Relaxed structures from a DFT study of W on Si's site at the 90° Shockley partial in Si (Fd-3m)

They can include metastable forms and reference structures, such as a clean host or a free molecule. Learned potentials proposed many of the starting structures, and made any amorphous part.

The defect in the dipole's cell (Si575W, charge +2), relaxed in r2SCAN:
576
Lattice="18.8602 -18.9094 0.0129 21.0645 18.9094 -0.0214 0 0 15.3992" pbc="T T T"
Si 19.623 -16.149 0.013
Si 21.817 -15.348 0.017
Si 15.044 -13.014 0.009
Si 21.727 -12.988 0.013
Si 17.269 -12.213 0.013
Si 23.915 -12.16 0.013
Si 10.541 -9.866 0.016
Si 17.253 -9.843 0.012
Si 23.897 -9.815 0.011
Si 19.481 -9.056 0.012
Si 19.524 -6.691 0.014
Si 26.135 -6.693 0.007
Si 8.262 -5.881 0.009
Si 15.071 -5.9 0.008
Si 21.753 -5.899 0.012
Si 28.349 -5.936 0.027
Si 15.174 -3.533 0.009
Si 21.873 -3.539 0.015
Si 3.678 -2.755 0.015
Si 17.45 -2.761 0.01
Si 30.592 -2.811 0.045
Si 24.109 -2.742 0.008
Si 17.752 -0.411 0.02
Si 24.414 -0.394 -0.005
Si 1.066 0.396 0.018
Si 19.993 0.394 0.007
Si 20.264 2.747 0.013
Si 26.972 2.722 0.014
Si 33.961 2.67 0
Si 7.332 2.79 0.003
Si 13.743 2.888 0.019
Si 22.509 3.545 0.017
Si 36.18 3.525 -0.008
Si 15.954 3.595 0.011
Si 29.34 5.842 0.03
Si 16.017 5.931 0.009
Si 22.618 5.906 0.01
Si 31.59 6.639 0.002
Si 18.227 6.702 0.005
Si 24.859 6.686 0.016
Si 11.641 9.059 -0.011
Si 18.251 9.051 0.001
Si 24.893 9.053 0.006
Si 13.852 9.809 0.02
Si 20.458 9.846 -0.003
Si 27.127 9.836 0.014
Si 13.832 12.14 0.045
Si 20.423 12.205 -0.011
Si 27.104 12.211 -0.001
Si 22.632 12.996 -0.009
Si 22.531 15.357 -0.015
Si 28.405 -3.594 0.051
Si 3.333 -0.397 0.076
Si 7.623 0.427 0.073
Si 29.273 3.443 0.056
Si 13.352 0.606 0.268
Si 31.168 -0.579 0.705
Si 11.135 0.612 1.259
Si 33.358 -0.615 1.706
Si 11.723 -3.426 1.808
Si 10.573 2.862 1.762
Si 16.294 -16.151 1.927
Si 18.502 -15.351 1.936
Si 18.405 -12.99 1.934
Si 25.016 -12.957 1.923
Si 13.883 -12.259 1.934
Si 20.616 -12.201 1.935
Si 13.887 -9.865 1.928
Si 20.591 -9.84 1.934
Si 27.185 -9.817 1.908
Si 16.127 -9.066 1.938
Si 29.407 -9.098 1.926
Si 9.428 -9.038 1.943
Si 22.801 -9.041 1.936
Si 29.406 -6.777 1.935
Si 16.169 -6.688 1.943
Si 22.837 -6.688 1.938
Si 9.436 -6.634 1.93
Si 18.417 -5.91 1.94
Si 25.053 -5.905 1.931
Si 11.689 -5.825 1.87
Si 25.15 -3.551 1.939
Si 4.833 -3.53 1.944
Si 18.53 -3.544 1.946
Si 33.766 -2.903 1.914
Si 20.782 -2.752 1.939
Si 14.063 -2.705 1.913
Si 21.042 -0.397 1.941
Si 27.592 -0.414 1.943
Si 23.3 0.402 1.916
Si 37.652 0.395 1.863
Si 16.97 2.746 1.939
Si 4.064 2.763 1.932
Si 23.606 2.752 1.943
Si 32.707 3.38 1.922
Si 19.194 3.538 1.94
Si 6.22 3.608 1.905
Si 12.71 3.723 1.923
Si 32.707 5.797 1.919
Si 19.3 5.896 1.931
Si 25.976 5.888 1.941
Si 12.732 6.03 1.931
Si 14.95 6.725 1.934
Si 21.521 6.695 1.933
Si 8.338 6.768 1.864
Si 28.262 9.041 1.94
Si 14.957 9.052 1.938
Si 21.558 9.057 1.926
Si 17.156 9.839 1.923
Si 23.781 9.849 1.927
Si 17.12 12.184 1.914
Si 23.757 12.216 1.92
Si 19.311 12.988 1.912
Si 25.981 13.013 1.923
Si 19.204 15.344 1.897
Si 21.391 16.147 1.904
Si 21.04 18.504 1.898
Si 31.589 -5.982 1.982
Si 31.573 -3.641 2.018
Si 27.364 -2.775 1.967
Si 7.059 -2.705 1.955
Si 14.535 -0.377 2.015
Si 4.467 0.415 1.995
Si 16.756 0.391 1.97
Si 30.359 2.646 2.023
Si 25.887 3.516 1.954
Si 28.236 6.644 1.967
Si 6.78 -0.34 2.106
Si 29.793 0.335 2.343
Si 11.236 -0.344 3.468
Si 34.291 0.35 3.674
Si 9.463 3.68 3.697
Si 26.088 -9.069 3.841
Si 12.774 -9.031 3.846
Si 12.794 -6.632 3.826
Si 10.663 -2.65 3.757
Si 36.581 -0.414 3.776
Si 1.072 0.404 3.827
Si 26.519 0.373 3.845
Si 33.975 2.709 3.818
Si 13.684 2.777 3.831
Si 36.199 3.535 3.827
Si 9.443 6.005 3.766
Si 18.243 9.03 3.843
Si 20.448 9.836 3.848
Si 20.417 12.196 3.837
Si 27.146 12.262 3.845
Si 16.027 12.944 3.85
Si 22.623 12.989 3.84
Si 22.517 15.349 3.828
Si 18.112 16.146 3.823
Si 19.626 -16.144 3.861
Si 21.819 -15.345 3.867
Si 15.054 -13.008 3.854
Si 21.721 -12.991 3.861
Si 17.278 -12.213 3.859
Si 23.917 -12.195 3.858
Si 10.545 -9.867 3.862
Si 17.257 -9.846 3.859
Si 23.885 -9.849 3.858
Si 19.483 -9.061 3.86
Si 19.523 -6.698 3.862
Si 26.095 -6.74 3.855
Si 28.311 -6.037 3.854
Si 15.057 -5.873 3.866
Si 21.748 -5.904 3.862
Si 8.324 -5.8 3.864
Si 28.335 -3.728 3.867
Si 34.824 -3.625 3.863
Si 15.135 -3.496 3.875
Si 21.858 -3.546 3.864
Si 8.311 -3.385 3.854
Si 3.655 -2.76 3.856
Si 24.083 -2.756 3.862
Si 17.431 -2.748 3.875
Si 3.311 -0.402 3.86
Si 17.728 -0.397 3.937
Si 24.302 -0.399 3.862
Si 13.436 0.42 3.91
Si 19.995 0.394 3.899
Si 20.269 2.748 3.868
Si 26.979 2.706 3.897
Si 7.286 2.893 3.857
Si 15.904 3.537 3.859
Si 22.513 3.545 3.866
Si 29.349 5.83 3.913
Si 15.997 5.888 3.854
Si 22.625 5.91 3.858
Si 31.6 6.638 3.852
Si 18.21 6.677 3.853
Si 24.867 6.697 3.86
Si 11.64 6.766 3.852
Si 11.637 9.085 3.856
Si 24.908 9.072 3.852
Si 13.854 9.817 3.857
Si 27.147 9.871 3.855
Si 13.84 12.146 3.871
Si 30.472 -2.862 3.977
Si 29.312 3.43 3.973
Si 7.692 0.602 4.123
Si 29.899 -0.625 4.531
Si 9.898 0.602 5.123
Si 27.709 -0.608 5.587
Si 10.439 2.847 5.63
Si 11.715 -3.435 5.742
Si 33.444 -0.431 5.687
Si 37.699 0.4 5.699
Si 8.35 6.745 5.716
Si 19.224 15.344 5.746
Si 21.096 18.512 5.739
Si 16.286 -16.151 5.78
Si 18.497 -15.356 5.788
Si 18.401 -12.994 5.788
Si 25.012 -12.945 5.798
Si 13.934 -12.204 5.781
Si 20.612 -12.209 5.789
Si 13.912 -9.828 5.77
Si 20.582 -9.849 5.788
Si 27.19 -9.83 5.762
Si 22.792 -9.06 5.783
Si 29.4 -9.07 5.791
Si 9.429 -9.042 5.788
Si 16.148 -9.048 5.783
Si 16.184 -6.679 5.782
Si 22.82 -6.71 5.789
Si 29.401 -6.747 5.797
Si 9.436 -6.641 5.785
Si 31.61 -6.015 5.811
Si 18.429 -5.906 5.787
Si 25.031 -5.942 5.782
Si 11.684 -5.831 5.765
Si 31.591 -3.692 5.835
Si 25.098 -3.604 5.791
Si 4.813 -3.541 5.776
Si 18.543 -3.546 5.791
Si 27.307 -2.894 5.777
Si 20.794 -2.751 5.794
Si 33.715 -2.798 5.758
Si 7.027 -2.704 5.769
Si 14.026 -2.699 5.824
Si 21.079 -0.4 5.815
Si 4.295 0.407 5.819
Si 23.316 0.405 5.811
Si 16.955 2.741 5.791
Si 4.062 2.773 5.782
Si 23.601 2.758 5.796
Si 19.187 3.532 5.789
Si 25.871 3.534 5.799
Si 32.854 3.513 5.778
Si 6.226 3.627 5.801
Si 12.653 3.577 5.757
Si 12.698 5.922 5.764
Si 19.296 5.894 5.781
Si 25.97 5.902 5.79
Si 32.778 5.887 5.771
Si 14.916 6.677 5.772
Si 21.52 6.689 5.782
Si 28.223 6.677 5.804
Si 14.943 9.014 5.77
Si 21.556 9.052 5.774
Si 28.256 9.061 5.784
Si 17.15 9.802 5.767
Si 23.779 9.842 5.775
Si 17.132 12.144 5.756
Si 23.75 12.209 5.766
Si 19.314 12.983 5.759
Si 25.971 13.004 5.766
Si 21.411 16.149 5.756
Si 6.51 -0.372 5.883
Si 16.603 0.398 5.864
Si 30.631 2.688 5.873
Si 14.276 -0.339 5.957
Si 31.267 0.382 6.099
Si 9.805 -0.375 7.311
Si 34.834 -3.645 7.646
Si 10.411 -2.681 7.598
Si 26.8 0.343 7.609
Si 34.514 0.369 7.597
Si 9.458 3.671 7.589
Si 9.433 5.995 7.644
Si 19.62 -16.148 7.719
Si 21.815 -15.35 7.721
Si 15.061 -12.995 7.712
Si 21.725 -12.99 7.716
Si 17.283 -12.203 7.716
Si 23.914 -12.163 7.714
Si 10.548 -9.857 7.715
Si 17.259 -9.834 7.714
Si 23.894 -9.818 7.712
Si 19.485 -9.051 7.715
Si 12.785 -9.049 7.698
Si 26.104 -9.039 7.688
Si 12.818 -6.664 7.677
Si 19.526 -6.687 7.718
Si 26.131 -6.698 7.706
Si 8.261 -5.879 7.708
Si 15.075 -5.896 7.71
Si 21.755 -5.898 7.717
Si 28.346 -5.939 7.721
Si 28.396 -3.596 7.727
Si 8.184 -3.506 7.697
Si 15.179 -3.529 7.712
Si 21.871 -3.536 7.724
Si 3.678 -2.753 7.718
Si 17.456 -2.758 7.718
Si 24.108 -2.747 7.719
Si 17.766 -0.409 7.735
Si 24.48 -0.403 7.68
Si 36.72 -0.413 7.652
Si 1.057 0.396 7.736
Si 20.014 0.392 7.733
Si 20.266 2.746 7.718
Si 27.026 2.706 7.686
Si 34.005 2.705 7.706
Si 7.329 2.79 7.702
Si 13.741 2.888 7.719
Si 22.511 3.542 7.721
Si 29.33 3.451 7.729
Si 36.215 3.547 7.7
Si 15.95 3.596 7.709
Si 29.358 5.848 7.711
Si 16.015 5.933 7.704
Si 22.618 5.904 7.711
Si 11.64 6.736 7.684
Si 18.225 6.702 7.705
Si 24.858 6.684 7.714
Si 31.607 6.652 7.695
Si 11.64 9.06 7.69
Si 18.251 9.05 7.7
Si 24.892 9.054 7.704
Si 13.862 9.781 7.695
Si 20.457 9.848 7.697
Si 27.123 9.846 7.705
Si 13.855 12.102 7.697
Si 20.423 12.206 7.69
Si 27.101 12.219 7.695
Si 16.036 12.926 7.668
Si 22.632 12.999 7.693
Si 22.531 15.36 7.689
Si 18.122 16.132 7.666
Si 30.613 -2.883 7.793
Si 3.328 -0.395 7.784
Si 7.618 0.427 7.772
Si 13.35 0.606 7.968
Si 31.181 -0.637 8.229
Si 11.132 0.611 8.957
Si 33.331 -0.629 9.346
Si 11.723 -3.424 9.508
Si 10.572 2.862 9.462
Si 16.294 -16.154 9.645
Si 18.502 -15.351 9.646
Si 18.405 -12.99 9.641
Si 25.015 -12.958 9.626
Si 13.889 -12.252 9.636
Si 20.617 -12.199 9.639
Si 13.891 -9.859 9.63
Si 20.594 -9.839 9.637
Si 27.183 -9.82 9.611
Si 16.131 -9.061 9.641
Si 29.4 -9.095 9.629
Si 9.43 -9.034 9.64
Si 22.805 -9.038 9.639
Si 29.403 -6.772 9.636
Si 16.174 -6.683 9.646
Si 22.846 -6.684 9.641
Si 9.437 -6.631 9.629
Si 18.423 -5.905 9.645
Si 25.064 -5.9 9.634
Si 11.69 -5.822 9.57
Si 31.658 -3.817 9.637
Si 4.831 -3.53 9.646
Si 25.169 -3.545 9.645
Si 33.785 -2.916 9.584
Si 14.062 -2.703 9.614
Si 23.406 0.39 9.637
Si 37.652 0.391 9.632
Si 23.629 2.746 9.634
Si 4.064 2.762 9.635
Si 16.967 2.751 9.64
Si 32.732 3.394 9.624
Si 19.193 3.54 9.641
Si 25.91 3.499 9.629
Si 6.219 3.607 9.607
Si 12.708 3.723 9.623
Si 32.716 5.809 9.617
Si 19.298 5.898 9.632
Si 25.985 5.879 9.629
Si 12.731 6.031 9.631
Si 14.95 6.723 9.631
Si 21.52 6.696 9.633
Si 28.234 6.667 9.634
Si 8.336 6.766 9.566
Si 14.958 9.049 9.632
Si 21.557 9.059 9.626
Si 28.26 9.057 9.626
Si 17.156 9.837 9.623
Si 23.78 9.85 9.626
Si 17.119 12.183 9.616
Si 23.756 12.216 9.621
Si 19.311 12.986 9.614
Si 25.98 13.012 9.624
Si 19.205 15.34 9.604
Si 21.393 16.145 9.612
Si 21.042 18.502 9.634
Si 31.629 -6.112 9.653
Si 18.54 -3.539 9.654
Si 27.391 -2.775 9.659
Si 7.057 -2.705 9.656
Si 20.797 -2.747 9.651
Si 14.533 -0.375 9.716
Si 21.108 -0.397 9.655
Si 27.662 -0.425 9.662
Si 4.466 0.414 9.701
Si 16.752 0.396 9.672
Si 30.392 2.677 9.705
Si 6.78 -0.34 9.808
Si 29.881 0.358 9.839
Si 11.234 -0.344 11.166
Si 9.464 3.678 11.397
Si 12.774 -9.029 11.546
Si 26.102 -9.047 11.543
Si 12.795 -6.63 11.526
Si 10.661 -2.65 11.456
Si 36.479 -0.434 11.506
Si 34.105 0.265 11.456
Si 1.081 0.403 11.547
Si 33.932 2.653 11.533
Si 13.683 2.778 11.53
Si 36.164 3.505 11.537
Si 9.443 6.003 11.467
Si 31.599 6.645 11.547
Si 24.872 6.692 11.55
Si 18.239 9.033 11.546
Si 24.91 9.068 11.546
Si 20.447 9.836 11.549
Si 20.413 12.195 11.541
Si 27.147 12.259 11.545
Si 16.023 12.944 11.549
Si 22.622 12.986 11.543
Si 22.513 15.345 11.536
Si 18.1 16.141 11.527
Si 19.63 -16.144 11.568
Si 21.823 -15.341 11.57
Si 15.037 -13.029 11.558
Si 21.726 -12.985 11.564
Si 17.265 -12.224 11.563
Si 23.923 -12.185 11.56
Si 10.546 -9.862 11.561
Si 17.255 -9.853 11.561
Si 23.898 -9.834 11.56
Si 19.483 -9.061 11.562
Si 19.533 -6.695 11.564
Si 26.125 -6.708 11.558
Si 28.341 -5.976 11.563
Si 15.057 -5.871 11.567
Si 21.761 -5.895 11.565
Si 8.324 -5.801 11.563
Si 28.4 -3.643 11.576
Si 34.811 -3.623 11.562
Si 15.135 -3.494 11.575
Si 21.887 -3.535 11.571
Si 8.311 -3.386 11.554
Si 30.641 -3.024 11.566
Si 3.653 -2.764 11.562
Si 17.43 -2.745 11.574
Si 24.124 -2.737 11.573
Si 3.317 -0.405 11.57
Si 17.735 -0.395 11.63
Si 24.449 -0.391 11.601
Si 13.432 0.421 11.607
Si 20.008 0.394 11.587
Si 20.276 2.748 11.563
Si 26.987 2.721 11.592
Si 7.287 2.891 11.558
Si 15.901 3.545 11.56
Si 22.523 3.543 11.556
Si 29.268 3.512 11.601
Si 15.993 5.897 11.559
Si 22.629 5.908 11.553
Si 29.337 5.886 11.581
Si 18.208 6.681 11.554
Si 11.639 6.765 11.552
Si 11.636 9.085 11.557
Si 13.862 9.791 11.566
Si 27.148 9.868 11.553
Si 13.85 12.11 11.585
Si 26.736 0.361 11.658
Si 30.615 -0.721 11.806
Si 7.696 0.602 11.822
Si 9.901 0.603 12.824
Si 10.441 2.847 13.33
Si 11.713 -3.435 13.441
Si 32.976 -0.512 13.421
Si 37.657 0.384 13.394
Si 8.351 6.745 13.416
Si 21.072 18.507 13.439
Si 16.272 -16.164 13.48
Si 18.486 -15.36 13.488
Si 18.399 -12.997 13.488
Si 25.014 -12.944 13.497
Si 13.904 -12.234 13.481
Si 20.613 -12.203 13.488
Si 13.897 -9.848 13.47
Si 20.592 -9.84 13.488
Si 27.19 -9.831 13.462
Si 16.136 -9.061 13.482
Si 29.396 -9.071 13.49
Si 9.427 -9.044 13.488
Si 22.805 -9.039 13.483
Si 16.178 -6.688 13.48
Si 22.851 -6.682 13.488
Si 29.397 -6.748 13.501
Si 9.435 -6.643 13.485
Si 31.61 -6.049 13.525
Si 18.425 -5.911 13.484
Si 25.07 -5.891 13.483
Si 11.683 -5.832 13.464
Si 4.816 -3.547 13.477
Si 18.543 -3.549 13.486
Si 25.189 -3.537 13.49
Si 20.796 -2.751 13.488
Si 27.42 -2.768 13.508
Si 33.706 -2.796 13.464
Si 7.029 -2.706 13.47
Si 14.023 -2.699 13.522
Si 28.016 -0.467 13.539
Si 21.086 -0.4 13.498
Si 4.309 0.408 13.519
Si 23.328 0.406 13.49
Si 16.956 2.744 13.488
Si 30.48 2.72 13.499
Si 4.067 2.773 13.482
Si 23.601 2.759 13.491
Si 19.19 3.533 13.483
Si 25.867 3.542 13.496
Si 32.793 3.451 13.481
Si 6.229 3.628 13.501
Si 12.655 3.577 13.457
Si 32.737 5.848 13.474
Si 12.7 5.922 13.464
Si 19.297 5.895 13.479
Si 25.966 5.906 13.487
Si 14.915 6.683 13.484
Si 21.523 6.687 13.478
Si 28.22 6.675 13.507
Si 14.939 9.022 13.493
Si 21.557 9.051 13.472
Si 28.255 9.059 13.486
Si 17.146 9.807 13.471
Si 23.781 9.837 13.473
Si 17.121 12.15 13.462
Si 23.752 12.204 13.465
Si 19.306 12.983 13.464
Si 25.973 12.998 13.468
Si 19.206 15.342 13.454
Si 21.397 16.145 13.459
Si 31.614 -3.739 13.551
Si 6.519 -0.374 13.583
Si 16.596 0.4 13.553
Si 14.271 -0.338 13.652
W 30.497 0.304 13.893
Si 9.809 -0.375 15.012
Si 34.348 0.319 15.217
Si 10.412 -2.682 15.298
Si 36.613 -0.419 15.312
Si 26.699 0.371 15.349
Si 9.46 3.672 15.289
Si 9.435 5.995 15.343
Si 12.778 -9.057 15.397
Si 26.105 -9.035 15.386
Si 12.814 -6.67 15.375
Si 34.803 -3.641 15.362
Si 8.186 -3.508 15.397
Si 11.642 6.736 15.382
Si 16.022 12.933 15.376
Si 18.094 16.136 15.37
